First-principles data

When indium-site germanium in ordered In$_{0.125}$Al$_{0.875}$N [Cm] (ordered phase of the alloy) is calculated with DD-RSH-CAM + a hydrogenic model with r2SCAN's band mass (remark: this method missed its lab check), the (+1/0) thermodynamic transition level above the valence band edge is 5.17 eV and the (+1/0) thermodynamic transition level below the conduction band edge is 0.05 eV.
When an interstitial silicon atom in zinc blende CdS is calculated with HSE06 (remark: the guest may have taken a host atom's site), the nearest-neighbor Si-S distance (charge state +4) is 2.16 Å and the nearest-neighbor Si-S distance (charge state +2) is 2.20 Å.
We ran ωB97M-V//ωB97X-D3(BJ) on the gas-phase dissociative electron attachment e⁻ + InCl(NMe2) → In(NMe2)⁻ + Cl (remark: not checked against measurements) and found that its thermochemical reaction threshold ΔE(0 K) is 2.35 eV.
We ran r2SCAN + spin-orbit coupling on the Li-Ag-Sn compound Li$_{2}$AgSn$_{2}$ [I4$_{1}$/amd] (r2SCAN lattice parameters and atomic positions) and found that its areal ballistic conductance for transport normal to the (001) plane is 0.252 ×10¹⁵ S/m², its areal ballistic conductance for transport normal to the (100) plane is 0.353 ×10¹⁵ S/m², its areal ballistic conductance for transport normal to the (110) plane is 0.339 ×10¹⁵ S/m², its areal ballistic conductance for transport normal to the (101) plane is 0.353 ×10¹⁵ S/m² and its areal ballistic conductance for transport normal to the (111) plane is 0.339 ×10¹⁵ S/m².
When the band of the umbrella of CH3 bonded to O (mixed with the antisymmetric deformation of CH3 bonded to O; 3 modes per cell) at the reacting site after the step Si-H* + Si(nPr)(OMe)3 → Si-Si(nPr)(OMe)2* + MeOH on Si(100)-(2×1):H with one H bonded to each Si of every dimer (lateral cell size 1.2 nm²) is calculated with PBEsol (remark: not checked against measurements; the product may have lower forms), the surface-normal component of the infrared intensity per cell is 2.8 km/mol.
We ran RPBE-D3//r2SCAN+rVV10 on hexafluorobutadiene adsorbed on bare Ge(100), with buckled dimers (p(2×2)) (coverage 0.78 per nm², intact) (remark: the same calculation in r2SCAN+rVV10 missed its lab check) and found that its ΔE$_{ads}$ (negative means binding) is -1.46 eV.
We ran optB88-vdW//rev-vdW-DF2 on the reaction AlCpCl2* → AlCl2* + (Cp)* on Al/Co-terminated CoAl(110) (remark: this method puts whole depositions too far uphill) and found that its reaction energy relative to isolated adsorbed species, without coadsorbate interactions is 0.36 eV.
When dissociative electron attachment to gas-phase GaCl$_{2}$Br yielding Br⁻ and GaCl$_{2}$ is calculated with CCSD(T)//ωB97X-D3(BJ) (remark: not checked against measurements), the thermochemical reaction threshold ΔE(0 K) is 0.32 eV.